Simulation summary

At the r2SCAN level, SrMg11Au intermetallic [No. 12] shows a mean Bader basin volume (Sr) of 22.5 Å³, a mean Bader basin volume (Mg) of 16.6 Å³ and a mean Bader basin volume (Au) of 67.6 Å³.
At the r2SCAN+U level, strontium americium titanium oxide (SrAm2Ti2O7) [No. 139] shows a mean Bader basin volume (Sr) of 15.7 Å³, a mean Bader basin volume (Am) of 19.2 Å³, a mean Bader basin volume (Ti) of 6.8 Å³ and a mean Bader basin volume (O) of 12.3 Å³.
At the r2SCAN level, BaCa2Zn intermetallic [No. 71] shows a mean Bader basin volume (Ba) of 37.2 Å³, a mean Bader basin volume (Ca) of 29.1 Å³ and a mean Bader basin volume (Zn) of 57.8 Å³.
At the r2SCAN+rVV10 level, lanthanum indium gallium selenide (La2InGaSe5) [No. 36] shows a mean Bader basin volume (La) of 22.4 Å³, a mean Bader basin volume (In) of 29.3 Å³, a mean Bader basin volume (Ga) of 14.4 Å³ and a mean Bader basin volume (Se) of 32.9 Å³.